Calculated properties

Calculations on the (110) surface of CaHe2ZrF6 (Fm-3m) (12.1 Å film) with HSE06 yield an electron affinity of 2.31 eV.